- SiBr₃Cl on Si-terminated h-MoSi₂(101̄1): rev-vdW-DF2 Cl–Si bond distance in the adsorbate 2.04 Å, max. Si-Br bond length (adsorbate) 2.22 Å